Compound, Space group, Theory, Elastic Debye temperature θD [K]
Ga₄AlP₄As, Imm2, MACE-MPA-0 (machine-learned potential), 390.8
LiBeP, R-3m, PBEsol, 731.7
Cd₂Zn₃SSe₄, Cm, MACE-MPA-0 (machine-learned potential), 226.4
Sr₅Ca₃N₄Se, Cm, PBEsol, 252.3
ZnLaAg₂, R-3m, r2SCAN, 202.9
SrPbNb₂O₈, C2/m, PBEsol, 274.9
Zr₃Hf₃Ge₂Si, P-62m, PBEsol, 364.5
B2NP, R3m, HSE06, 1253
BeCdSSe, R3m, PBEsol, 285.4
CaPb₄S₅, Immm, PBEsol, 248.6
Sr₂Ag₂Se₃, C2/m, SevenNet-0 (machine-learned potential), 181.1
CsRb₃C₄N₄, Fmm2, N12, 146.8
ZrTi3Si2Ge2, Pm, PBEsol, 508.3
Zr6C3N2, C2/m, PBEsol, 640.9
BaCu₂InS₄, I222, PBEsol, 255.4
MgAgZn, P-6m2, PBEsol, 301.1
BaPdCdGa, R3m, HSE06, 183.1
PbCdSn₂Te₄, Pmmm, PBEsol, 193.6
LaAgGa₂, R-3m, PBEsol, 260.6
Cs2Sb2STe3, P1, PET-MAD-S 1.6 (machine-learned potential), 90.36
BaSr2Ga3Sn3H3, R3, PBEsol, 286.5
Tl₂In₂Br₅Cl, P1, r2SCAN, 87.46
Mg₂Zn₄Se₅Te, P3, PBEsol, 242.6
Ta₂TiGeSi₅, C2, PBEsol, 566.1
BaYAgTe3, Cmcm, r2SCAN, 180.9
Na2YScSe4, P2/m, PBEsol, 291.1
AlB2-type ScZn₂, -, PBEsol, 405.6
LaPtAs, P-6m2, PBEsol, 244.6
SiSnO4, P21/c, r2SCAN, 756.8
Hf₄Pt₄Zn₃Hg, P-1, MACE-MPA-0 (machine-learned potential), 252.5
BaLa₂Ir, R3m, r2SCAN, 116.7
GaInSb2Te6, Imm2, PBEsol, 147.5